Computed values

aqueous species Fe(C5H9NO2)(OH)(H2O)4²⁺, octahedral, sextet, ligand bound by 1 carboxyl O, protonated at amine N; ligand, in any protonation state: L-prolinate
functional: B3LYP-D4/C-PCM with no outer waters
bond length from Fe to the ligand's carboxyl O: 1.990 Å
bond length from Fe to hydroxide: 1.840 Å
shortest bond length from Fe to water: 2.106 Å
longest bond length from Fe to water: 2.181 Å

the gas-phase reaction Bi(OiPr)3 → BiH(OiPr)2 + Me2CO
functional: ωB97M-V//PBE0-D3(BJ)
remark: not checked against measurements
activation enthalpy at 298 K (one step): 153.4 kJ/mol
Gibbs energy of activation at 298 K and 1 bar (one step): 151 kJ/mol
Gibbs energy of activation at 500 K and 1 bar (one step): 149 kJ/mol
Gibbs energy of activation at 700 K and 1 bar (one step): 146 kJ/mol

the reaction Al(acac)(CH3)* → Al(CH3)* + acac* on Al/Co-terminated CoAl(110), acac: acetylacetonate
functional: harmonic transition-state theory on optB88-vdW//rev-vdW-DF2
remark: the same calculation in rev-vdW-DF2 missed its lab check on barriers; the program warned about an electronic state; the saddle has no imaginary mode on a rigid slab; DFT didn't follow the whole path
log10 of the forward rate constant in s⁻¹ (200 °C): 4.1
log10 of the forward rate constant in s⁻¹ (300 °C): 5.8
log10 of the forward rate constant in s⁻¹ (400 °C): 7.0

cubic BN (F-43m), vacancy on B's site, charge -3, no free-carrier scattering, 1e20 defects/cm³
functional: PBEsol (partly with r2SCAN force constants) + T-matrix and Boltzmann transport
remark: the same calculation in r2SCAN missed its lab check on dopants that give free carriers; the defect's scattering is probably a little low; a lower structure may have been missed; this charge state may not be the stable one
lattice thermal conductivity at 200 K: 904 W/(m K)
lattice thermal conductivity at 400 K: 348 W/(m K)
lattice thermal conductivity at 600 K: 266 W/(m K)

CHCHO* on Ru(0001)
functional: r2SCAN+rVV10//rev-vdW-DF2
remark: the same calculation in rev-vdW-DF2 missed its lab check
formation energy (against CH4(g), H2O(g) and H2(g)): 1.96 eV

CH3NCH2CH adsorbed on Ni/Si-terminated NiSi(111)
functional: rev-vdW-DF2
remark: this method missed its lab check
formation energy (against CH4(g), NH3(g) and H2(g)): 1.55 eV

gas-phase reaction Fe(Me-amd)3 → Fe(Me-amd)2 + Me-amd, Me-amd: N,N'-dimethylacetamidinato
functional: r2SCAN-D4//PBE0-D3(BJ)
remark: not checked against measurements; a ground state's spin is unsure
bond dissociation enthalpy at 298 K: 209.7 kJ/mol

interstitial H near the interface of pseudomorphic Al0.25Ga0.75N on GaN(0001), 5.0 Å into the Al0.25Ga0.75N from interface 1, the Ga face, (0001), of GaN against Al0.25Ga0.75N, bonded to 1 Ga + 1 N at charge +1, bonded to 1 Al + 2 Ga at charge -1
functional: TASK
remark: one site in one model; shallow levels aren't counted
stable charge with the Fermi level at the VBM of GaN: 1 e
stable charge with the Fermi level at the CBM of GaN: -1 e

a-Al2O3 with OH coverage of 7.2 nm⁻², surface O atom (bonded to 3 Al; accepting an H bond from O; 2.9 Å below the adsorbate-free surface's top heavy atom) beside intact adsorbed SiH3Cl, coverage 0.90 per nm²
functional: HSE06 ΔSCF on r2SCAN+rVV10 geometries
remark: its lab check passed, but had no case like this; one small patch, and a learned potential made the glass; the surface is metastable, as it has a lower form; a bond of the surface opens
core-level O 1s binding energy (from the vacuum level of the adsorbate-free surface, calibrated to one measured line): 535.99 eV
core-level O 1s binding-energy shift (relative to the substrate's own line): 0.00 eV

α-cristobalite SiO2(101) with an initial single-silanol density of 4.9 nm⁻², following HF adsorption at 1.2 nm⁻², 1.63 nm² cell
functional: r2SCAN+rVV10
remark: from a provisional projection
mean ICOHP of the intact back bonds to O before the modification (surface Si bonded to 1 F of the added atoms): -9.00 eV
mean ICOHP of the intact back bonds to O after the modification (surface Si bonded to 1 F of the added atoms): -9.24 eV

wurtzite AlN alloyed with La at 8.33% of the cation sites, (0001) film at 0% biaxial strain, one quasi-random Al44La4N48 cell, uniform polarization reversal through the layered hexagonal structure
functional: r²SCAN
remark: not checked against measurements
switching barrier: 444.3 meV per formula unit
energy of the reversed state relative to the start, with the dopants left in place: 1.0 meV per formula unit
spontaneous polarization (half the charge switched along c): 127.0 μC/cm²

gas-phase DEA reaction MoH4 + e⁻ → MoH3⁻ + H
functional: CCSD(T)//ωB97X-D3(BJ)
remark: not checked against measurements
thermochemical threshold energy at 0 K: 1.24 eV

Zr7P4 (C2/m), r2SCAN structure, axes b < c < a
functional: r2SCAN+SOC
product ρλ of resistivity and mean free path (constant mean free path, from the conductivity's mean over directions): 30.1 ×10⁻¹⁶ Ω m²

Si-N bond breaking by H2O (aqueous, Si3N4 cluster model Si(OH)3-NHSiH3), 3 further explicit waters, in pure water, associative path
functional: ωB97M-V/C-PCM//B3LYP-D4
remark: this method missed its lab check; ωB97M-V's Si-N barriers are far below those from measured etch rates
Gibbs energy barrier at 25 °C (largest rise from the reactants or any minimum reached first): 88.2 kJ/mol
log10 of the Eyring rate per bond in s⁻¹ (25 °C, in pure water): -2.7

non-crystalline In–Ga–Zn oxide with [In]:[Ga]:[Zn] = 5:1:6, O atom (of those within 4 Å) whose 1s level changes most at an O vacancy (charge 0)
functional: r2SCAN with a full core hole
remark: such values missed their lab check; a learned potential made the glass; some sites may ionize in a larger cell; some sites include a lasting rearrangement of the glass
onset of the O K-edge absorption (where the cross-section reaches 0.25 Mb, with 1 eV broadening, calibrated to ZnO's measured peak, mean over 15 sites): 531.62 eV
onset of the O K-edge absorption (where the cross-section reaches 0.25 Mb, with 1 eV broadening, calibrated to ZnO's measured peak, lowest of 15 sites): 530.87 eV
onset of the O K-edge absorption (where the cross-section reaches 0.25 Mb, with 1 eV broadening, calibrated to ZnO's measured peak, highest of 15 sites): 532.59 eV
scatter (1σ) of the onset of the O K-edge absorption (over 15 sites): 0.53 eV
centroid of the O K-edge absorption (over 528 to 548 eV, with 1 eV broadening, calibrated to ZnO's measured peak, mean over 15 sites): 538.40 eV
centroid of the O K-edge absorption (over 528 to 548 eV, with 1 eV broadening, calibrated to ZnO's measured peak, lowest of 15 sites): 537.87 eV

aqueous equilibrium [GaCl5]²⁻ + Cl⁻ ⇌ [GaCl6]³⁻
functional: ωB97M-V/SMD//B3LYP-D4 with 12 explicit outer waters
remark: this method missed its lab check; the method's mean absolute error on like measurements is 1.8 log units; a species often fell apart among outer waters
log10 of the binding constant at 25 °C: -9.3
standard Gibbs energy of reaction at 25 °C: 53.3 kJ/mol

AlMe2(OiPr) adsorbed on bare Ge(100), with buckled dimers (p(2×2)), coverage 0.78 per nm², intact
functional: RPBE-D3//r2SCAN+rVV10
remark: the same calculation in r2SCAN+rVV10 missed its lab check; counts from the monomer, though the vapour can be largely dimers
adsorption energy (negative if bound): -1.51 eV

cubic BAs, substitutional carbon on the arsenic site (C_As), charge -1, atom: As with 4 B at 2.06 to 2.14 Å, 3.3 Å from the defect
functional: r2SCAN ΔSCF
remark: such values missed their lab check
core-level As 3d binding-energy shift (relative to the perfect crystal): -0.49 eV
initial-state part of the As 3d shift (relative to the perfect crystal): -0.47 eV
final-state (screening) part of the As 3d shift (relative to the perfect crystal): -0.02 eV

Cp-covered CoSi2(111) surface terminated by Si, 1.49 nm² cell
functional: rev-vdW-DF2
remark: the thin slab's top layer has slid
work function (3.4 per nm²): 4.11 eV
mean Bader charge per adsorbate (3.4 per nm²): -0.85 e

Br2(a) → 2 Br(a) step on a TaSi2(10-12) slab with Si termination
functional: harmonic transition-state theory on RPBE//rev-vdW-DF2
remark: the saddle is mainly another motion than the bond's breaking; a reactant or product has no intact minimum
log10 of the backward rate constant in s⁻¹ (300 °C, per site at unit coverages): -9.8

amorphous In-Ga-Zn oxide (In:Ga:Zn = 1:3:6), O atom (bonded to 1 Ga and 2 Zn; 2.52 Å from the defect) at interstitial H (charge -1; as H on metal; nearest metals Zn at 1.6 Å, Zn at 1.7 Å, Ga at 2.3 Å, Zn at 2.9 Å and Zn at 3.0 Å)
functional: LAK on r2SCAN geometries
remark: such values missed their lab check; a learned potential made the glass; usually not the lowest form at this charge
quadrupole coupling C_Q of ¹⁷O: 4.62 MHz

gaseous Te(NEtMe)2
functional: PBE0-D3(BJ)
Te-N distance (centre to ligand): 2.003 Å
intrinsic atomic orbital charge on the central Te: 0.59 e
Bader charge on the central Te: 0.92 e

CHF3 adsorbed on a free monolayer of WSe2, coverage 0.66 per nm², intact
functional: rev-vdW-DF2//r2SCAN+rVV10
remark: not checked against measurements
adsorption energy (negative if bound): -0.15 eV

AlClF adsorbed on Al-terminated Al3Ti(110)
functional: optB88-vdW//rev-vdW-DF2
remark: the same calculation in rev-vdW-DF2 missed its lab check
formation energy (against Al(s), HCl(g), HF(g) and H2(g)): -3.89 eV

bare tungsten(110), reaction [CHO2]* + MoCl5 → Cl* + [CHO2]MoCl4* at a full inhibitor layer of HCOOH (bound by HCOOH → CHO2* + ½ H2; 7.4 per nm²), 1.48 nm² cell, gas at 10 Pa
functional: transition-state theory on rev-vdW-DF2//r2SCAN+rVV10
remark: not checked against measurements; the product can fall back, so it assumes a further step that takes 1 s; with estimated vibrations
log10 of the net rate per site in s⁻¹, ignoring competing reactions (250 °C): -5.3
log10 of the net rate per site in s⁻¹, ignoring competing reactions (400 °C): -6.1
log10 of the net rate per site in s⁻¹, ignoring competing reactions (550 °C): -7.5

Li2PdGa (F-43m)
functional: r2SCAN+SOC
remark: not checked against measurements
electron-phonon coupling constant λ: 0.436
transport electron-phonon coupling constant λ_tr: 0.453
logarithmic average phonon energy ω_log: 14.3 meV

a-Ga-Zn-O (cation ratio Ga:Zn = 1:5), Ga atom (with a share of the trapped electrons; neighbours O at 1.93, 1.99, 2.01 and 2.08 Å; nearest metal Zn at 2.39 Å; 2.26 Å from the defect) at an O vacancy holding one H (charge -1; as H on metal; the missing O was bonded to 1 Ga and 3 Zn; nearest metals Zn at 1.4 Å, Zn at 1.9 Å, Zn at 2.0 Å, Ga at 2.3 Å and Zn at 3.3 Å)
functional: r2SCAN ΔSCF
remark: not checked against measurements; a learned potential made the glass; it may ionize in a larger cell; metals trap two of the electrons, and in HSE06 such forms are almost never as stable as charge +1; without the cell's charged background, about 0.2 eV higher per unit of positive charge
core-level Ga 2p binding-energy shift (relative to its element's mean in the defect-free film): -0.85 eV

bare copper(111), reaction SiMe2(tBu)(NMe2) → SiMe2(tBu)* + NMe2* (SiMe2(tBu)(NMe2) = (tert-butyl)(dimethylamino)dimethylsilane), 0.88 nm² cell
functional: RPBE//r2SCAN+rVV10
remark: r2SCAN+rVV10 missed its lab check on barriers
activation barrier (from the adsorbed state): 2.99 eV
transition-state energy (relative to the separated reactants): 3.46 eV

GaN (P6_3mc), ordered alloy with Al on 1 of 6 Ga sites, wurtzite structure, neutral Ga5AlN6 cell of symmetry P31m, in tension along [0001], other stresses relaxed
functional: r²SCAN
shortest Ga-N distance (among the unstrained crystal's neighbours, at the highest stress): 1.95 Å
longest Ga-N distance (among the unstrained crystal's neighbours, at the highest stress): 2.23 Å
shortest Al-N distance (among the unstrained crystal's neighbours, at the highest stress): 1.9 Å
longest Al-N distance (among the unstrained crystal's neighbours, at the highest stress): 2.12 Å

clean Ru(0001) compared with amorphous SiO2 with an OH density of 4.1 nm⁻², initial uptake of dicarbonyl(cyclopentadienyl)(ethyl)ruthenium after the inhibitor acetylacetone (enol) (100 Pa; a full layer wherever it stays), precursor at 10 Pa
functional: transition-state theory on optB88-vdW//r2SCAN+rVV10 (no better than guessing on published processes)
remark: r2SCAN+rVV10 missed its lab check on sticking probabilities; first steps on ideal surfaces, not a film's selectivity; one patch of a glass that a learned potential made; the slab has a lower form; this approach missed its lab check on selectivity; uptake on Ru(0001) may be too high; uptake on SiO2 is rough
log10 of the uptake rate on Ru(0001) over that on SiO2 (150 °C): -6.6
log10 of the uptake rate on Ru(0001) over that on SiO2 (250 °C): -5.7
log10 of the uptake rate on Ru(0001) over that on SiO2 (350 °C): -5.1

isolated slab with 8 metal-atom layers built from bulk P42/nmc ZrO2 in the (112) orientation, indexed on a 3.6 × 3.6 × 5.2 Å cell, with 2 H2O taken up on each face per 37 Å² cell
functional: r2SCAN on r2SCAN+rVV10 geometries
remark: the same calculation in r2SCAN+rVV10 missed its lab check; it may have no barrier to the lower form; only metastable
surface energy (mean of both faces, relative to the crystal and free H2O at 0 K): 0.09 J/m2
energy change from the bare film (per H2O taken up, negative if favorable): -1.868 eV

non-crystalline In–Ga–Zn oxide with [In]:[Ga]:[Zn] = 1:3:2, Zn atom (bonded to 4 O; 3.48 Å from the defect) (the higher in coupling of 2 such) at an O vacancy (charge 0; the missing O was bonded to 3 Ga; nearest metals Ga at 1.4 Å, Ga at 1.7 Å, Ga at 1.9 Å, Zn at 3.5 Å and Zn at 3.5 Å)
functional: r²SCAN
remark: such values missed their lab check; a learned potential made the glass
quadrupole coupling C_Q of ⁶⁷Zn: 17.2 MHz
field-gradient asymmetry η: 0.58